formula; space group; method; absorption of a small sphere in water (400 to 700 nm) [μm²/μm³]; absorption of a small sphere in water (700 to 1350 nm) [μm²/μm³]
LaSc₂In₃; P4/mmm, no. 123; r2SCAN meta-GGA; 17; 4.4